Simulation summary

| compound | symmetry | system | theory | remark | result |
|---|---|---|---|---|---|
| bond-breaking step that turns adsorbed CH<sub>2</sub>N(CH<sub>2</sub>)CH<sub>2</sub>CH<sub>2</sub>N into adsorbed CH<sub>2</sub>N(CH)CH<sub>2</sub>CH<sub>2</sub>N plus hydrogen adatom on Co/Si-terminated CoSi<sub>2</sub>(110) | - | - | harmonic transition-state theory on rev-vdW-DF2 | this method missed its lab check on barriers | log10 of the rate constant of the forward reaction in s⁻¹ at 200 °C 7.9; log10 of the rate constant of the forward reaction in s⁻¹ at 300 °C 8.9; log10 of the rate constant of the forward reaction in s⁻¹ at 400 °C 9.6; 300 °C reverse rate constant per site at unit coverages, log10(k/s⁻¹) 9.1 |
| monoclinic O<sub>2</sub>Zr | P2<sub>1</sub>/c | substitutional nickel on the zirconium site, charge +1, spin 1/2, about C1 symmetry, nucleus: O with 1 Ni at 1.93 Å and 2 Zr at 2.42 to 2.47 Å, with the most spin | HSE | a lower, rearranged state exists | principal component of A(¹⁷O) with the smallest absolute value 65.8 MHz; principal component of A(¹⁷O) with the second-largest magnitude 84.0 MHz; ¹⁷O HFC principal value A<sub>ii</sub> (greatest in magnitude) -321 MHz; core contribution to the ¹⁷O Fermi contact term 120 MHz |
| O adatom on Rh(110) | - | - | GGA-PBEsol | not checked against measurements | atomic adsorption energy with respect to the isolated atom (negative means binding) -5.736 eV |
| cubic O<sub>3</sub>Y<sub>2</sub> | - | substitutional bismuth on the yttrium site, on the Y site with 6 O neighbours at a mean 2.28 Å, net spin 0 μB at charge 0 and 1 μB at charge -1 | DD-r2SCAN | one charge is never the lowest (negative U); such values missed their lab check | relaxation energy in charge state 0, from the equilibrium geometry of charge state -1 1.43 eV; S<sub>HR</sub> in charge state 0, from the geometry of charge state -1 58; energy of the effective phonon mode at charge 0, 1D configuration coordinate for the 0/-1 transition 21 meV; relaxation energy in charge state -1, from the equilibrium geometry of charge state 0 1.19 eV; S<sub>HR</sub> in charge state -1, from the geometry of charge state 0 53; energy of the effective phonon mode at charge -1, 1D configuration coordinate for the 0/-1 transition 18 meV |
| the gas-phase ligand exchange YCl3 + Al(N(CH3)2)3 → Y(N(CH3)2)Cl2 + Al(N(CH3)2)2Cl | - | - | collision-limit rate theory on PW6B95-D3(BJ)//ωB97X-D3(BJ) | not checked against measurements; no saddle was found, and the real rate may be far lower; the pair may be trapped as a complex | common logarithm of an upper bound on the second-order rate coefficient in cm³ molecule⁻¹ s⁻¹ at 100 °C in the infinite-pressure limit -11.7; common logarithm of an upper bound on the second-order rate coefficient in cm³ molecule⁻¹ s⁻¹ at 200 °C in the infinite-pressure limit -11.0; common logarithm of an upper bound on the second-order rate coefficient in cm³ molecule⁻¹ s⁻¹ at 300 °C in the infinite-pressure limit -10.6; common logarithm of an upper bound on the second-order rate coefficient in cm³ molecule⁻¹ s⁻¹ at 400 °C in the infinite-pressure limit -10.3 |
| α-cristobalite SiO2(101) with 4.9 single silanols per nm² | - | band of the torsion of SeH bonded to Hf (one mode per cell) at the reacting site after the step O-HfCl3* + H2Se → O-HfCl2(SeH)* + HCl (earlier: HfCl4 binds at O-H and loses Cl as HCl), 1.6 nm² cell | rev-vdW-DF2 | not checked against measurements; the product may have lower forms; less sure, as it couples to atoms that were held | I<sub>IR</sub> per cell (E ⊥ surface) 0.2 km/mol |
| MgSe<sub>8</sub>Zn<sub>7</sub> | F-43m | substitutional antimony on the zinc site, an ordered alloy, on the 4b site with 4 Se neighbours at a mean 2.47 Å | DD-RSH-CAM | - | (0/−) defect level above the top of the valence band 2.86 eV; (0/−) defect level below the bottom of the conduction band 0.34 eV |
| the gas-phase protolysis Ru(dmpd)2 + HI → Ru(dmpd)I + Hdmpd | - | Hdmpd: 2,4-dimethyl-1,3-pentadiene, dmpd: 2,4-dimethylpentadienyl | PBE0-D3(BJ)//ωB97X-D3(BJ) | the same calculation in ωB97M-V missed its lab check on activation energies | enthalpy of the singlet transition state for step 1 of 2 relative to the separated reactants at 298 K -6.8 kJ/mol |
| Si2N2O | Cmc21 | Al on Si's site next to B on Si's site, in its lowest form at each charge | r²SCAN | the supercell may bias an open shell's anisotropy; not checked against measurements | lowest of the three principal elastic dipole components, charge +1, Fermi level pinned to the VBM (positive = lattice dilation) -6.1 eV; P<sub>2</sub> (principal elastic dipole components ordered P<sub>1</sub> ≤ P<sub>2</sub> ≤ P<sub>3</sub>, positive = expansive), q = +1, E<sub>F</sub> = E<sub>VBM</sub> -5.2 eV; most positive principal value of the elastic dipole tensor for charge state +1, Fermi level pinned at the VBM (positive for an expansive defect) 0.4 eV |
| reaction SiH(SiH<sub>3</sub>)<sub>2</sub>-SiH<sub>3</sub> + HF (Si-Si cleavage, aqueous, Si cluster model) | - | 6 further explicit waters, etchant at 1 mol/L, direct path with no adduct | LC-ωPBE-D3(BJ)/SMD//B3LYP-D4 | this method missed its lab check | Gibbs free energy of the reactant complex relative to the separated reactants at 25 °C 27.4 kJ/mol; free energy of the activated complex relative to the isolated reactants, Si-F bond forming as the Si-Si bond breaks with H transfer, 25 °C 133.5 kJ/mol; Gibbs energy ΔG of the post-reactive complex relative to the reactants at infinite separation (25 °C) -22.4 kJ/mol |
| bare W(110) | - | F atom (bonded to 3 W of the surface; one of 2 alike) of reacted SF4 (split into S (on W) and 4 × F (on W)), coverage 0.88 per nm² | r2SCAN on r2SCAN+rVV10 geometries | other products may be lower | ground-state Bader charge of F -0.74 e; Bader charge on F in the core-hole state, including the charge of the hole -0.07 e; number of electrons gained by the adsorbate on core-hole formation from Bader analysis, which overestimates the charge transfer 0.43; initial-state F 1s CLS range over like atoms (max − min) 0.20 eV |
| Al<sub>3</sub>Ti | I4/mmm | chromium diffusion via vacancies, starting from Cr on Al's site and a vacancy of Al, whose lowest pair has Cr moved to Ti's site | RPBE on r2SCAN geometries | - | m_Cr at the TS 2.76 μ_B |
| gas-phase oxygen transfer Mo(EtCp)2 + N2O → MoO(EtCp)2 + N2 | - | - | ωB97X-D3(BJ) | - | change in entropy from reactants to products at 298 K and 1 bar -12.0 J/(mol K); ΔZPE_rxn -1.3 kJ/mol |
| single Ti adatom at a type-A step edge (square microfacet) of Pt(111) | - | - | transition-state theory on RPBE with PBEsol's prefactor | the same calculation in r2SCAN+rVV10 missed its lab check on barriers | hopping rate per path for step descent at 25 °C 0.11 s⁻¹; hopping rate per path for step descent at 100 °C 57 s⁻¹; hopping rate per path for step descent at 250 °C 70000 s⁻¹; hopping rate per path for step descent at 400 °C 3.6e+06 s⁻¹ |
| 4H-CSi | - | complex of substitutional phosphorus on the carbon site and substitutional vanadium on the silicon site, 4H polytype, charge 0, spin 1, on the quasi-cubic site of C and the quasi-cubic site of Si, about C3v symmetry, nucleus: P with 3 Si at 2.15 to 2.16 Å and 1 V at 2.28 Å, part of the defect, 2.28 Å from the atom with the most spin | r2SCAN on HSE06 geometries | the isotropic part lacks core polarization | isotropic ³¹P hyperfine coupling constant -64.5 MHz; axial hyperfine parameter b of phosphorus-31 (with A∥ = a + 2b) 0.10 MHz |
| isolated Ta adatom on monolayer WSe<sub>2</sub> under 1.5% biaxial tensile strain | - | - | r2SCAN+rVV10 | this method missed its lab check on metal adatoms; one such structure, met by chance | E<sub>ads</sub> (free-atom reference) after it has entered or rearranged the surface -4.214 eV |